First-principles data

Zn3Cd [R-3m], on the lattice of Zn3In by HSE06 (remark: doubtful) => Fermi velocity averaged over the Fermi surface 10.79 10⁵ m/s
rhombohedral Ti<sub>2</sub>Pt<sub>2</sub>PbSi [R3m, No. 160], on the lattice of Ti2Pt2GeSi by r2SCAN => mean NN distance 2.469 Å, average of the 4 shortest interatomic distances from the Pb site 2.643 Å
rhombohedral Ge<sub>3</sub>Te<sub>4</sub> [R-3m, No. 166], on the lattice of Sn3Te4 by HSE03 => density of states N(E) averaged over approximately E<sub>F</sub> ± 0.2 eV 0.452 states/eV per atom
monoclinic HfZrPtS<sub>6</sub> [Cm, No. 8] by r2SCAN+rVV10 => a 13.44 Å, length of lattice vector b 3.612 Å, c-axis length 8.252 Å, D<sub>calc</sub> 5.674 g cm⁻³, mean NN distance 2.465 Å, ∠(a, c) of the conventional cell 106.2 deg
SrCuAgGeS3Se [P1], at 2 GPa by PBEsol => a 5.948 Å, length of lattice vector b 5.970 Å, c-axis length 6.007 Å, D<sub>calc</sub> 5.159 g cm⁻³, mean NN distance 2.378 Å, shortest Cu nearest-neighbour distance 2.224 Å
trigonal Al<sub>3</sub>PAs<sub>2</sub> [P3m1, No. 156], +1.6% biaxial strain in the (0001) plane by SCAN => calculated minimum direct band gap 2.436 eV
monoclinic Nb<sub>10</sub>GaGe [C2/m, No. 12] by vdW-DF2 => formation enthalpy -0.06 eV atom⁻¹
trigonal Cd<sub>3</sub>PbS<sub>3</sub>Te [P3m1, No. 156] by HSE06 => calculated bandgap energy 1.26 eV